[LAK on r2SCAN geometries] a-InGaZnO4 model prepared by cooling at 3 K/ps, O atom (bonded to 2 In, 1 Ga and 1 Zn; 3.48 Å from the defect) at an O vacancy holding one H (charge +1; as H on metal; the missing O was bonded to 2 Ga and 1 Zn; nearest metals Ga at 1.8 Å, Ga at 2.0 Å, Zn at 2.7 Å, Zn at 2.9 Å and Zn at 3.2 Å) (remark: such values missed their lab check; a learned potential made the glass; the sign means little, as η is near 1): quadrupole coupling C_Q of ¹⁷O = -2.09 MHz